{"compound": "Sc2HfN3", "space_group": "P-3m1, #164", "method": "r²SCAN", "ρλ figure of merit along the worst transport axis [×10⁻¹⁶ Ω m²]": 20.7}
{"compound": "Sc5CSe4", "space_group": "I4/mmm, #139", "method": "r²SCAN", "ρλ figure of merit along the worst transport axis [×10⁻¹⁶ Ω m²]": 121}
{"compound": "Au3Zn2Al", "space_group": "Cmmm, #65", "method": "r²SCAN", "ρλ figure of merit along the worst transport axis [×10⁻¹⁶ Ω m²]": 11.1}
{"compound": "InTe2", "space_group": "Cmcm", "method": "r2SCAN+rVV10", "ρλ figure of merit along the worst transport axis [×10⁻¹⁶ Ω m²]": 90.5}
{"compound": "Zr2Pd9Te", "space_group": "P4/mmm, #123", "method": "r²SCAN", "ρλ figure of merit along the worst transport axis [×10⁻¹⁶ Ω m²]": 46.5}
{"compound": "Nb5Se8", "space_group": "C2/m, #12", "method": "r²SCAN", "ρλ figure of merit along the worst transport axis [×10⁻¹⁶ Ω m²]": 94.4, "transport spin polarization Pt [%]": 16}
{"compound": "LaPd2SnAs", "space_group": "P4/nmm, #129", "method": "r²SCAN", "ρλ figure of merit along the worst transport axis [×10⁻¹⁶ Ω m²]": 47.1}
{"compound": "Ba2SnGe3", "space_group": "Fmmm", "method": "r²SCAN", "ρλ figure of merit along the worst transport axis [×10⁻¹⁶ Ω m²]": 41.6}